Computed values

formula  space group  case  functional  remark  result
O at an interstitial site near the interface between (001)-oriented bixbyite In₂O₃ and an amorphous Al₂O₃ overlayer  -  0.0 Å into the amorphous Al2O3 from interface 2, bonded to 2 Al + 1 O at charge +2, bonded to 4 In at charge -2, Fermi level at the VBM of bixbyite In2O3, against O2 molecules  r2SCAN  one site in one model; the defect moves or rebonds away from this site; not checked against measurements  formation energy (charge -2) 4.81 eV
MoSi₂  I4/mmm  boron in an interstitial position, B in its ground-state site, adjacent to 4 Si and 4 Mo, alpha-rhombohedral boron as the reference state  r2SCAN  not checked against measurements  solution energy (without zero-point energy) 2.08 eV
w-AlN  -  complex formed by substitutional lithium on the aluminum site and substitutional germanium on the aluminum site, charge 0, spin 1/2, about Cs symmetry, nucleus: Al with 4 N at 1.87 to 1.91 Å, 1.89 Å from the atom with the most spin, mean of 2 alike  HSE06  the isotropic part lacks core polarization  principal ²⁷Al hyperfine value (smallest in size) -25.0 MHz; principal ²⁷Al hyperfine value (middle in size) -27.6 MHz; principal ²⁷Al hyperfine value (largest in size) -28.4 MHz
the reaction Ir(EtCp)(cod)* + O* → Ir(EtCp)* + cyclo[CH(O)CH2CH2CHCHCH2CH2CH]* on Ir(100)  -  cod: 1,5-cyclooctadiene  rev-vdW-DF2  this method puts whole depositions too far uphill  reaction energy (each species adsorbed separately) -2.94 eV
amorphous silicon oxycarbide with 9% C and without H, containing one interstitial Ni atom  -  EF at midgap  r2SCAN+rVV10 on r2SCAN geometries  not checked against measurements; the glass is a bond-switching model  most stable charge state 0.00 e
amorphous Si3N4 with 4.3 F and 4.3 NH per nm²  -  etch step (*N)SiF3 + Cl(g) → *N• + SiClF3(g) (Cl• breaking the last Si-N back bond, from the Si side; once the site has reacted with 2 HF), Si site with initial d(Si–F) = 1.57, 1.58, 1.58 Å and d(Si–N) = 1.67 Å, 1.16 nm² supercell  rev-vdW-DF2//r2SCAN+rVV10  r2SCAN+rVV10 missed its lab check on barriers; a higher saddle may lie on the way; its edge-sharing tetrahedra may be unusually reactive; one patch of a glass that a learned potential made; one site of one small amorphous model; semilocal DFT tends to lower or remove radicals' barriers; the product is barely a minimum; the surface is metastable, as it has a lower form  reverse barrier (from the adsorbed products) 0.00 eV
reaction NH₃* → NH₂* + H* on Rh(111) precovered with 1.3 hfac per nm²  -  1.57 nm² cell, hfac: hexafluoroacetylacetonate  harmonic transition-state theory on RPBE//rev-vdW-DF2  -  log10 of the forward rate constant in s⁻¹ (200 °C) -3.5; log10 of the forward rate constant in s⁻¹ (300 °C) -0.6; log10 of the forward rate constant in s⁻¹ (400 °C) 1.5; log10 of the backward rate constant in s⁻¹ (300 °C, per site at unit coverages) 3.8
reconstructed bare monoclinic HfO₂(001) with O then replaced by S at 8.5 per nm²  -  recoil ejection of HfS4 from the surface, outward-normal kick to the whole HfS₄ group incl. shared ligands, 2 Hf-O and 7 S-Hf bonds to the surface, Hf 1.38 Å below the highest atom, 1.06 nm² cell, 0 K, one trajectory, 17.59 eV recoil  r2SCAN molecular dynamics  -  angle of its flight from the normal (as the HfS2 comes clear) 24 degrees; kinetic energy of its lateral motion (as the HfS2 comes clear) 0.19 eV; kinetic energy of its rotation and vibration (as the HfS2 comes clear) 1.31 eV; kinetic energy of the slab (as the HfS2 comes clear) 3.93 eV; largest displacement in the slab (as the HfS2 comes clear) 1.27 Å
one Si atom on free-standing graphene with a six-atom hole (one ring)  -  -  HSE06-D3(BJ) on r2SCAN+rVV10 geometries  r2SCAN+rVV10 missed the one such barrier measured; the top is no saddle, but the path's highest minimum; partly strain, at r2SCAN+rVV10's lattice constant  energy relative to the free atom (at the transition state for passing through) -7.22 eV; energy relative to an adatom on the pristine sheet (at the transition state for passing through) -6.68 eV
a-SiOCN (11 at.% H, Si₄₀O₄₀N₁₈C₁₀H₁₄ supercell)  -  reaction Si-C + HBr → Si-Br + H-C of one molecule with one Si-C bond, single typical site: bond length 1.84 Å, Si under attack with 1 O and 3 C neighbors, departing C with 2 H and 2 Si neighbors and angles to the bond of 105°, 109° and 114°  rev-vdW-DF2 on r2SCAN+rVV10 geometries  not checked against measurements; the glass is a bond-switching model  energy of the molecule beside the bond before it reacts (relative to the free gas and the empty glass) -0.60 eV
Y- and V-codoped o-ZrO₂ (Pca2₁), Y at 6.25% and V at 6.25% of the cation sublattice  -  σ = 0, one Zr₂₈Y₂V₂O₆₄ SQS supercell, coherent polarization reversal with polar/spacer layer exchange  r2SCAN+rVV10  not checked against measurements  energy of the reversed state relative to the start, with the dopants left in place 0.4 meV per formula unit; spontaneous polarization (half the charge switched along c) 41.3 μC/cm²
Al₃Ru₂  I4/mmm  tin diffusion by exchange with a vacancy, from substitutional Sn on the Ru sublattice plus an Ru vacancy, the most stable pair having Sn on an Al site  r2SCAN  not checked against measurements; an upper bound; activation energies built on it missed their lab check  migration barrier (within the (001) plane) 3.64 eV; upper bound on the migration barrier (in all three dimensions) 6.70 eV; top of the highest hop in which the guest moves (above the lowest guest-vacancy pair) 2.70 eV
reaction MoHCp(CO)3* → MoH(CO)3* + (Cp)* on Mo(110) precovered with 1.7 (Cp) per nm²  -  simulation cell of 1.75 nm² in the surface plane  RPBE//rev-vdW-DF2  an adsorbed state may be short-lived; it may split as it lands; only an estimate, as no saddle converged  activation barrier from the adsorbed reactant 3.44 eV
hydroxyl-terminated α-Al₂O₃(0001) at a bridging OH coverage of 15.3 nm⁻²  -  C atom (in C6H14O3V; bonded to H, O and 2 C; one of 2 alike) of the adsorbed product of the step O-H* + VO(OiPr)3 → O-VO(OiPr)2* + iPrOH, adsorbed at an areal density of 0.73/nm²  r2SCAN ΔSCF on r2SCAN+rVV10 geometries  not checked against measurements; the product may have lower forms  core-level C 1s binding-energy shift (relative to C bonded to H, O and 2 C in gaseous VO(OiPr)3) -0.74 eV; initial-state part of the C 1s shift (relative to C bonded to H, O and 2 C in gaseous VO(OiPr)3) -0.03 eV; final-state (screening) part of the C 1s shift (relative to C bonded to H, O and 2 C in gaseous VO(OiPr)3) -0.71 eV
ScAl  Pm-3m  Co on Sc's site, rich limits set by the pure elements or spontaneous vacancies, ignoring other compounds  PBEsol on r2SCAN geometries  not checked against measurements; may not be converged with the cell's size  solution energy (Sc-rich, Co from bulk Co) 0.87 eV; solution energy (Al-rich, Co from bulk Co) -0.06 eV
gaseous Nb(SiMe3)F4  -  name: tetrafluoro(trimethylsilyl)niobium  ωB97M-V//ωB97X-D3(BJ)  -  change in the cation's energy on relaxing from the neutral's geometry (the cation is rearranged) -2.33 eV; change in the anion's energy on relaxing from the neutral's geometry -0.79 eV
reactant complex of the gas-phase reaction Ru(cyclo[CHCHCHCHN])(EtCp) + SiH(OSiH3)3 → RuH(cyclo[CHCHCHCHN]) + Si(OSiH3)3(cyclo[C(CH2CH3)CHCHCHCH])  -  singlet; second reactant: a molecular model of a hydride; surface modeled: silica  ωB97X-D3(BJ)  -  Si-C distance (bond that the reaction forms) 4.62 Å; Si-C Mayer bond order (bond that the reaction forms) 0.00
cubic Sc₂O₃  Ia3̄  complex formed by a scandium vacancy defect and substitutional fluorine on the oxygen site, ground-state configuration in each charge state  r2SCAN  not checked against measurements  lowest principal value of the elastic dipole (positive if it expands the crystal) (charge -2, Fermi level at the valence band top) 4.8 eV; middle principal value of the elastic dipole (positive if it expands the crystal) (charge -2, Fermi level at the valence band top) 6.6 eV; highest principal value of the elastic dipole (positive if it expands the crystal) (charge -2, Fermi level at the valence band top) 12.9 eV
missing oxygen atom in amorphous In-Ti oxide with an In-to-Ti atomic ratio of 5:1  -  site-averaged  DD-PBE0  a learned potential made the glass; not checked against measurements; only 9 of 24 sites gave a value; in r2SCAN it would probably ionise first at most sites; a larger cell would probably lower r2SCAN's barrier at most sites  lowest single-hop barrier (charge 0, the vacancy moves) 1.47 eV
amorphous In-Ga-Zn oxide (In:Ga:Zn = 2:1:1)  -  H atom (neighbours Zn at 1.85 Å (which has 4 O), In at 2.02 Å (5 O), Zn at 2.10 Å (4 O); nearest O at 2.47 and 2.49 Å) at an O vacancy with one H 2.6 Å away (charge -1; as H on metal; the missing O was bonded to 1 In, 1 Ga and 2 Zn; the metals nearest to the vacant site are Ga at 1.6 Å, In at 1.7 Å, Zn at 2.2 Å, Zn at 2.3 Å and Zn at 3.6 Å)  r2SCAN  such values missed their lab check, which had only other elements; a learned potential made the glass; metals trap two of the electrons, and in HSE06 such forms are almost never as stable as charge +1  quadrupole coupling C_Q of ²H 0.029 MHz; field-gradient asymmetry η 0.37
amorphous In-Ga-Zn-O (In:Ga:Zn = 2:1:2)  -  Ga atom (bonded to 4 O at 1.84 to 1.89 Å), quenched, defect-free, sample ID 5  HSE06 on r2SCAN geometries  such values missed their lab check; a learned potential made the glass  quadrupole coupling C_Q of ⁷¹Ga 27.9 MHz
the second transition state in the aqueous cleavage of the Si-O bond of Si(OH)3-OC(O)CH3 (a cluster model of deposited SiO2) by HF2⁻  -  3 further explicit waters, etchant at 1 mol/L, associative path; at this point: Si-O breaks and H transfer  B3LYP-D4/C-PCM  -  Si-O distance (bond to the leaving group) 2.292 Å; magnitude of the imaginary frequency 142 cm-1
overall reaction 5 Ti(C₆H₆)₂(g) + 9 SiH₂Cl₂(g) → Ti₅Si₃(s) + 10 C₆H₆(g) + 6 SiHCl₃(g) + 6 H₂(g)  -  -  rev-vdW-DF2  this method missed its lab check, putting depositions too far uphill  electronic reaction energy -6.43 eV; reaction free energy with each gas at 1 bar (200 °C) -10.88 eV; reaction free energy with each gas at 1 bar (300 °C) -11.78 eV; reaction free energy with each gas at 1 bar (400 °C) -12.67 eV
diamond cubic Si  Fd-3m  Au on Si's site next to interstitial Cr, charge 0, spin 3/2, about C3v symmetry, nucleus: Si with 4 Si at 2.32 to 2.35 Å, 4.83 Å from the atom with the most spin, mean of 3 alike  r2SCAN on HSE06 geometries  may be spin-contaminated; sensitive to the k-mesh; the isotropic part lacks core polarization  isotropic ²⁹Si hyperfine coupling a -9.66 MHz; axial ²⁹Si hyperfine coupling b (A∥ = a + 2b) -0.20 MHz
amorphous form of Ga₂O₃  -  O atom (bonded to 4 Ga; to 3 Ga without the defect; 2.51 Å from the defect) at interstitial H (charge -1; as H on metal; nearest metals Ga at 1.6 Å, Ga at 1.8 Å, Ga at 3.3 Å, Ga at 3.3 Å and Ga at 3.4 Å)  r2SCAN  not checked against measurements; a learned potential made the glass; usually not the lowest form at this charge; without the cell's charged background, about 0.2 eV higher per unit of positive charge; with the core hole its sign may differ  initial-state O 1s binding-energy shift (relative to its element's mean in the defect-free film) 0.21 eV; initial-state O 1s binding-energy shift (relative to the same atom without the defect) 0.20 eV
rock-salt phase of AlN containing 2.08 at.% Ti (cation basis) and 2.08 at.% C (anion basis)  -  zero stress, one Al₄₇TiCN₄₇ special quasirandom structure (SQS)  PBEsol  not checked against measurements  lattice constant a 4.055 Å
ordered Hf₀.₅Zr₀.₅O₂  Pc  substitutional sulfur on the oxygen site, polar orthorhombic phase, Hf and Zr in alternate (001) planes, charge -1, spin 1/2, on the O site with 1 Hf and 2 Zr at a mean 2.11 Å, about C1 symmetry, nucleus: Zr with 7 O at 2.09 to 2.22 Å, 3.19 Å from the atom with the most spin  HSE06  hardly checked against measurements for such a metal; much of the isotropic part may be the PAW potential's error; the isotropic part is numerically unsure by about 3 MHz; the orbital term is left out, and may be large; the isotropic part lacks core polarization  principal ⁹¹Zr hyperfine value (smallest in size) 22.6 MHz; principal ⁹¹Zr hyperfine value (middle in size) 36.5 MHz; principal ⁹¹Zr hyperfine value (largest in size) 43.9 MHz
GaAlAs2 (P-4m2) with Si on 6.25% of the Ga sites (6.8×10²⁰ cm⁻³)  -  ordered alloy, periodic array of neutral dopants, at the undoped r2SCAN lattice, no spin-orbit coupling  LAK on r2SCAN geometries  the same calculation in HSE06 missed its lab check; the sampled k-points may miss some valleys  Fermi level above the valence band edge 2.137 eV; rise of the absorption edge 0.189 eV; optical effective mass of the electrons 0.355 m_e; unscreened plasma energy 1.63 eV
polar orthorhombic (Pca21) Hf₀.₅Zr₀.₅O₂ with Zn on 3.12% of the cation sites and compensating vacancies on 1.56% of the O sites  -  Zr₁₆Hf₁₅ZnO₆₃ SQS (one configuration), (001) film strained biaxially by 0%, collective polarization reversal, o-t-o path  r2SCAN+rVV10  not checked against measurements  switching barrier 48.6 meV per formula unit; energy of the reversed state relative to the start, with the dopants left in place 10.1 meV per formula unit; spontaneous polarization (half the charge switched along c) 49.5 μC/cm²
aqueous cleavage of the Hf-O bond of Hf(OH)3-OY(OH)2(H2O) (a cluster model of doped or mixed HfO2) by water  -  hydrolysis pathway, in pure water, 3 extra water molecules treated explicitly  LC-ωPBE-D3(BJ)/SMD//B3LYP-D4  this method missed its lab check; includes the metal's uptake of water; the metal may hold too few waters; forms with a further bridge, which can be much lower, were left out  Gibbs energy of the transition state relative to the separated reactants (Hf-O breaks, 25 °C) -62.8 kJ/mol; Gibbs energy of the product complex relative to the separated reactants (25 °C) -80.9 kJ/mol
scission of surface-bound Co(PF₃)₃ into surface-bound Co(PF₃)₂ and PF₃ on Co(0001)  -  -  harmonic transition-state theory on r2SCAN+rVV10//rev-vdW-DF2  the same calculation in rev-vdW-DF2 missed its lab check on barriers; a bond is so stretched that an adsorbate may be little more than its pieces; a ligand is bound by another atom than usual; its magnetic state may differ from rev-vdW-DF2's  log10 of the forward rate constant in s⁻¹ (200 °C) 8.0; log10 of the forward rate constant in s⁻¹ (300 °C) 8.7; log10 of the forward rate constant in s⁻¹ (400 °C) 9.3; log10 of the backward rate constant in s⁻¹ (300 °C, per site at unit coverages) 8.5
monoclinic ZrO₂  -  substitutional iridium on the zirconium site, charge +1, spin 1, about C1 symmetry, nucleus: Zr with 7 O at 2.04 to 2.39 Å, 3.37 Å from the atom with the most spin  r2SCAN on HSE06 geometries  hardly checked against measurements for such a metal; the ground state is unsure; the isotropic part lacks core polarization; in a test radical the isotropic part was over 25% off the all-electron value  axial ⁹¹Zr hyperfine coupling b (A∥ = a + 2b) -1.07 MHz